DFT results

clean (100) surface of TiN, one impact of a neutral 5 eV O atom, incident along the normal, aimed at a point 0.1 Å from the highest Ti atom, on a line that passes 0.10 Å from Ti 0.2 Å below the top and 0.10 Å from N 2.2 Å below the top, slab at 0 K | r²SCAN molecular dynamics (remark: not checked against measurements; one trajectory, not a mean) | exit angle of the reflected O (from the normal) 9 degrees | scattering angle of the reflected O (from its incident direction) 171 degrees